Simulation summary

Compound	Space group	Case	Theory	Remark	Result
Pt2Ag3	I4/mmm	(101) surface, 5.5 Å film	PBEsol	doubtful	density of states N(E) averaged over approximately EF ± 0.2 eV 0.728 states/eV per atom
TaNiSi	P-62m	-	PBEsol	-	density of states N(E) averaged over approximately EF ± 0.2 eV 0.750 states/eV per atom; GH 120.9 GPa; aggregate Young's modulus Y (VRH) 308.4 GPa; single-crystal elastic constant C11 369.5 GPa; single-crystal elastic constant C12 145.5 GPa; single-crystal elastic constant C13 172.2 GPa
Hf-Pd-Cu-In compound HfPdCuIn	F-43m, No. 216	(110) surface, film thickness 9.1 Å	TM	-	density of states N(E) averaged over approximately EF ± 0.2 eV 0.594 states/eV per atom
Ag-Au-Cu-Sn compound AgAuCuSn	-	thin (010)-oriented layer, approximately 9 Å thick, indexed in the ordered unit cell, with In on the outermost Ag sites	MGGAC	-	density of states N(E) averaged over approximately EF ± 0.2 eV 0.365 states/eV per atom
PtZn3	-	(100) film, about 8 Å thick, with Ni for the outermost Pt	PBEsol	doubtful	density of states N(E) averaged over approximately EF ± 0.2 eV 0.329 states/eV per atom
Y-Mn-Ga compound Y2MnGa3	P63/mmc, No. 194	(10-10) surface, film thickness 9.5 Å	r2SCAN	-	density of states N(E) averaged over approximately EF ± 0.2 eV 0.410 states/eV per atom; spin polarization near the Fermi level 4.74 %; maximum local spin moment 3.891 μ_B
MnCuGa	P-62m	(10-10) surface, 14.1 Å film	r2SCAN+rVV10	-	density of states N(E) averaged over approximately EF ± 0.2 eV 0.447 states/eV per atom; spin polarization near the Fermi level -33.29 %; maximum local spin moment 4.081 μ_B
hafnium niobium carbide (Hf2NbC3)	I4/mmm, No. 139	(001) surface, film thickness 6.8 Å	MVS	-	density of states N(E) averaged over approximately EF ± 0.2 eV 0.227 states/eV per atom